Calculated properties

ordered In₀.₅Ga₀.₁₂₅Sc₀.₃₇₅N (P3m1), neutral vacant N site (Va_{N}) (site 7 of 8), 48-atom cell, from the pure elements
functional: DFT (r2SCAN)
formation energy: 4.75 eV

ZrTi7N4 (Amm2), (010) surface, 10.5 Å film
functional: DFT (r2SCAN)
work function: 3.61 eV

TiIrSi2 (P21/m), neutral Ti vacancy, 32-atom cell, from the pure elements
functional: DFT (r2SCAN)
formation energy: 1.22 eV

Pb₂Pd(101) slab (I4/mcm), 8.9 Å film
functional: PET-OMat-S (machine-learned potential)
γ_surf: 0.46 J/m^2

AlGaNAs(11-20) slab (P3m1), 5.3 Å film
functional: DFT-PBEsol
valence band maximum below the vacuum level: 5.10 eV

MoTiC₂ (R-3m), neutral Ti-on-Mo antisite (Ti_{Mo}), 28-atom cell
functional: DFT-PBE
DOS near EF (about ±0.4 eV): 0.363 states/eV per atom

FeIBr, 2D form
functional: DFT-PBEsol
magnetization M: 1.33 μ_B/atom

ordered Sn₀.₅Ge₀.₅O₂(010) slab (P2₁/c), 5.0 Å film
functional: DFT-PBE
γ_surf: 1.03 J/m^2

GaIn₅N₆ (P31m)
functional: PET-MAD-S 1.6 (machine-learned potential)
cell volume per atom: 14.8 Å^3/atom

AlAgCo(11-20) slab (P3m1), 7.0 Å film
functional: DFT (r2SCAN)
DOS near EF (about ±0.2 eV): 0.378 states/eV per atom
spin polarization near EF: -35.74 %
maximum local spin moment: 1.884 μB

MoIr3 (Pm-3m), (111) surface, 6.7 Å film
functional: DFT-PBEsol
DOS near EF (about ±0.2 eV): 0.690 states/eV per atom

InGaN2 (R-3m), (11-20) surface, 9.4 Å film
functional: DFT-PBEsol
γ_surf: 1.52 J/m^2

AlAuNi₂Sb₂(11-20) slab (R3m), 4.2 Å film
functional: DFT (LDA)
work function: 4.68 eV

CoCr(110) slab (P4/mmm), 6.9 Å film
functional: DFT-PBE
remark: doubtful: it includes the strain energy of another functional's geometry
γ_surf: 3.28 J/m^2

PtTa₃S₈, 2D form
functional: DFT-PBE
remark: doubtful: the cell and its end members may not have kept one structure
enthalpy of mixing from the two-dimensional end members TaS₂ and PtS₂ of the same structure type: 92.86 meV atom⁻¹

ordered RuGe₀.₅Si₀.₅ (P4/mmm), As-for-Si substitution (As_{Si}), 25% As
functional: DFT-PBEsol
DOS near EF (about ±0.4 eV): 0.250 states/eV per atom

ordered In₀.₂₅Ga₀.₇₅Se₀.₂₅S₀.₇₅ (P3m1), neutral In-on-Ga antisite (In_{Ga}) (site 1 of 3), 32-atom cell, from the pure elements
functional: PBE+D3(BJ)
remark: doubtful
formation energy: 0.33 eV

Mg3Au (P63/mmc), (0001) surface, 4.3 Å film
functional: LDA+SOC
DOS near EF (about ±0.2 eV): 0.379 states/eV per atom

MgZn3CdO5 (Cm)
functional: DFT-PBEsol
computed energy band gap: 0.66 eV

Li2TaSbO6 (R-3), (11-20) surface, 7.8 Å film
functional: HSE06@PBE
computed min. direct gap: 3.821 eV

TaHf₂C₃ (Immm)
functional: PET-OMAD-S (machine-learned potential)
lowest zone-center optical phonon frequency (negative if imaginary): 138.0 cm^-1

ordered PtGe₀.₅Si₀.₅(100) slab (Pmn2₁), 3.6 Å film
functional: PET-OMat-S (machine-learned potential)
γ_surf: 0.83 J/m^2

Ge₃SSeTe(11-20) slab (P3m1), 6.0 Å film
functional: DFT-PBEsol
conduction band minimum below the vacuum level: 4.20 eV

RhK₂F₆ (P-3m1), neutral vacant K site (Va_{K}), 27-atom cell
functional: DFT (r2SCAN)
avg. 1NN radial relaxation around the defect (+ outward, − inward): 0.047 Å
maximum host-atom displacement Δr_max: 0.113 Å